At the r2SCAN+rVV10 with HSE06 band edges level, the hexagonal MoN (11$\bar{2}$0)/monoclinic Nb$_{2}$O$_{5}$ (100) contact (remark: this method failed a lab check: a barrier's change between two metals on one substrate) shows an electron barrier of 0.560 eV and a hole barrier of 3.55 eV.
At the r2SCAN+rVV10 with HSE06 band edges level, Fm-3m TiN(100) on P-3m1 MgAl2C2(0001) (remark: this method failed a lab check: a barrier's change between two metals on one substrate) shows an electron barrier of 1.52 eV and a hole barrier of 1.00 eV.
At the r2SCAN with HSE06 band edges level, a film of Hf$_{5}$Ge$_{3}$ on Si (001) shows an electron barrier of 0.269 eV and a hole barrier of 0.850 eV.
According to r2SCAN+rVV10 with HSE06 band edges, Pt(111) on Li3PO4(110) (lithiophosphate structure) has an electron barrier of 5.23 eV.
According to r2SCAN+rVV10 with HSE06 band edges, the fluorite-type PtIn$_{2}$ (111)/cubic Rb$_{2}$O (111) contact (remark: this method failed a lab check: a barrier's change between two metals on one substrate) has an electron barrier of 0.262 eV and a hole barrier of 2.48 eV.
At the r2SCAN+rVV10 with HSE06 band edges level, Cd(0001) on HfO2(100) (polar orthorhombic hafnia structure) shows an electron barrier of 1.42 eV.
According to r2SCAN+rVV10 with HSE06 band edges, P63/mmc Mg(10-11) on F-43m TiPtGe(110) (remark: this method failed a lab check: a barrier's change between two metals on one substrate) has an electron barrier of 0.870 eV and a hole barrier of 0.635 eV.
According to r2SCAN+rVV10 with HSE06 band edges, Rh(001) on Sr-ended SrZrO3(010) (orthorhombic perovskite structure) has an electron barrier of 2.13 eV.
According to r2SCAN+rVV10 with HSE06 band edges, I4/mcm W5Si3(100) on R-3m MgCN2(01-12) (remark: this method failed a lab check: a barrier's change between two metals on one substrate) has an electron barrier of 1.72 eV and a hole barrier of 3.30 eV.
At the r2SCAN+rVV10 with HSE06 band edges level, the orthorhombic IrGe (001)/hexagonal BN (0001) contact (remark: this method failed a lab check: a barrier's change between two metals on one substrate) shows an electron barrier of 3.01 eV and a hole barrier of 2.51 eV.
At the r2SCAN+rVV10 with HSE06 band edges level, the orthorhombic ScGe$_{2}$ (010)/tetragonal Ba$_{2}$SnO$_{4}$ (001) contact (remark: this method failed a lab check: a barrier's change between two metals on one substrate) shows an electron barrier of 0.882 eV and a hole barrier of 3.54 eV.
At the r2SCAN+rVV10 with HSE06 band edges level, the Ta (111)/1L BiOI junction (remark: the sheet didn't stay whole; this method failed a lab check: a barrier's change between two contacts, against spectra) shows an electron barrier of -0.301 eV and a hole barrier of 2.36 eV.
According to r2SCAN+rVV10 with HSE06 band edges, the rutile RuO$_{2}$ (100)/tetragonal RbAgO (101) contact (remark: this method failed a lab check: a barrier's change between two metals on one substrate) has an electron barrier of 2.04 eV and a hole barrier of 0.845 eV.
At the r2SCAN+rVV10 with HSE06 band edges level, the tetragonal WSi$_{2}$ (001)/wurtz-stannite Cu$_{2}$HgSiSe$_{4}$ (010) contact (remark: this method failed a lab check: a barrier's change between two metals on one substrate) shows an electron barrier of 0.0292 eV and a hole barrier of 1.01 eV.
According to r2SCAN+rVV10 with HSE06 band edges, the face-centered cubic Ag (111)/orthorhombic Sc$_{2}$S$_{3}$ (001) contact (remark: this method failed a lab check: a barrier's change between two metals on one substrate) has an electron barrier of 0.236 eV and a hole barrier of 1.70 eV.
At the r2SCAN+rVV10 with HSE06 band edges level, Ir(111) on TiO2(001) (anatase structure) shows an electron barrier of 0.699 eV.
At the r2SCAN+rVV10 with HSE06 band edges level, Fm-3m Au(110) on P-43m Cu3TaSe4(110), fit 2 (remark: this method failed a lab check: a barrier's change between two metals on one substrate) shows an electron barrier of 1.05 eV and a hole barrier of 1.35 eV.
According to r2SCAN+rVV10 with HSE06 band edges, the orthorhombic NiSi (111)/cubic BaF$_{2}$ (111) contact (remark: this method failed a lab check: a barrier's change between two metals on one substrate) has an electron barrier of 3.35 eV and a hole barrier of 5.48 eV.
At the r2SCAN+rVV10 with HSE06 band edges level, the cubic ZrIr$_{3}$ (100)/cubic SrO (100) contact (remark: this method failed a lab check: a barrier's change between two metals on one substrate) shows an electron barrier of 1.94 eV and a hole barrier of 2.83 eV.
According to r2SCAN+rVV10 with HSE06 band edges, the hexagonal WC (10$\bar{1}$0)/monoclinic Y$_{2}$SiO$_{5}$ (10$\bar{1}$) contact (remark: this method failed a lab check: a barrier's change between two metals on one substrate) has an electron barrier of 3.30 eV and a hole barrier of 3.26 eV.
At the r2SCAN+rVV10 with HSE06 band edges level, the cubic Ca (111)/rhombohedral MgCN$_{2}$ (01$\bar{1}$2) contact (remark: this method failed a lab check: a barrier's change between two metals on one substrate) shows an electron barrier of 1.15 eV and a hole barrier of 3.88 eV.
At the r2SCAN with HSE06 band edges level, a film of Ti on CdSe (0001) (remark: this method failed a lab check: a barrier's change between two contacts on one III–V crystal; this method failed a lab check: a barrier's change between two nitrides or other such compounds on Si or Ge) shows an electron barrier of -0.520 eV and a hole barrier of 1.93 eV.
According to r2SCAN+rVV10 with HSE06 band edges, the fcc Pt (110)/cubic CuBr (110) contact (remark: this method failed a lab check: a barrier's change between two metals on one substrate) has an electron barrier of 1.22 eV and a hole barrier of 0.965 eV.
According to r2SCAN with hybrid band edges, amorphous Si0.9Al0.1N1.3 on GaN (remark: a learned potential made the glass; this method failed a lab check: barrier for electrons) has an electron barrier of 1.50 eV.
At the r2SCAN+rVV10 with HSE06 band edges level, the hexagonal CrSb (10$\bar{1}$1)/hexagonal BN (0001) contact (remark: this method failed a lab check: a barrier's change between two metals on one substrate) shows an electron barrier of 1.63 eV and a hole barrier of 3.89 eV.
At the r2SCAN+rVV10 with HSE06 band edges level, the fcc Pt (110)/tetragonal ZnCN$_{2}$ (110) contact (remark: this method failed a lab check: a barrier's change between two metals on one substrate) shows an electron barrier of 2.80 eV and a hole barrier of 2.12 eV.
According to r2SCAN+rVV10 with HSE06 band edges, the fcc Pt (111)/tetragonal HfO$_{2}$ (100) contact, coincidence cell 4 (remark: this method failed a lab check: a barrier's change between two metals on one substrate) has an electron barrier of 3.36 eV and a hole barrier of 2.94 eV. Measurements on Pt on HfO2 find a Schottky barrier for electrons of 3.3 eV (film, from band gap minus valence band offset, XPS) and a Schottky barrier for holes of 2.8 eV (film, valence band top relative to Pt Fermi level, XPS).
According to r2SCAN+rVV10 with HSE06 band edges, monolayer α-In2Se3 (octahedral In down) on ZrSiTe (remark: this method failed a lab check: a barrier's change between two contacts, against spectra) has an electron barrier of -0.0852 eV and a hole barrier of 1.62 eV.
At the r2SCAN+rVV10 with HSE06 band edges level, the tetragonal MoO$_{2}$ (100)/monoclinic MgWO$_{4}$ (010) contact (remark: this method failed a lab check: a barrier's change between two metals on one substrate) shows an electron barrier of 1.07 eV and a hole barrier of 3.74 eV.
At the r2SCAN+rVV10 with HSE06 band edges level, Re (0001)/corundum-type Al$_{2}$O$_{3}$ (01$\bar{1}$2) shows an electron barrier of 4.01 eV.
According to r2SCAN+rVV10 with HSE06 band edges, P63/mmc Ti2InN(0001) on P21/c LaTaO4(001) (remark: this method failed a lab check: a barrier's change between two metals on one substrate) has an electron barrier of 1.13 eV and a hole barrier of 3.87 eV.
According to r2SCAN+rVV10 with HSE06 band edges, the tetragonal Sn (100)/sulvanite-type Cu$_{3}$TaTe$_{4}$ (110) contact (remark: this method failed a lab check: a barrier's change between two metals on one substrate) has an electron barrier of 0.935 eV and a hole barrier of 0.698 eV.